Simulation summary

Mg2Sc2Au2AgZn [P-4m2, no. 115], neutral vacancy on the gold sublattice (site 2 of 2), pure-element reservoirs, 32-atom supercell / r²SCAN+SOC (remark: doubtful: it includes the strain energy of another functional's geometry) / ΔE_f 2.4 eV
MoMn2B4 [Immm, no. 71] / DFT-HSE06 / calculated band gap 0.0 eV
RbGeO6I [P312, no. 149], (11-20)-oriented surface, 7.6 Å slab / MGGAC / VBM depth below vacuum 6.7 eV
calcium iridate (CaIrO3), (001) slab, thickness ≈ 10 Å / HISS / calculated band gap 0.0 eV
ordered Ga0.6Al0.4P [C2, no. 5], (100)-oriented surface, 17.2 Å slab / DFT-HSE06 / electron affinity 3.3 eV
CuGa2Te4 [P-42m, no. 111], neutral antisite gallium on the copper sublattice, calculated in a cell of 28 atoms / DFT-r2SCAN / density of electronic states g(E) within roughly 0.4 eV on either side of the Fermi level 0.348 states/eV per atom
TaNbAu4 [Cmmm] / PBEsol+DMFT / maximum long-time d-shell magnetic moment in the paramagnetic phase 0.142 μB / instantaneous d-shell moment (maximum over sites) 1.764 μB / ratio of the quasiparticle effective mass to the band mass 1.088
Cu2FeSiSe4 [Fmm2] / DFT-PBEsol / length of lattice vector a 7.740 angstrom / cell length b 7.745 angstrom / c 10.86 angstrom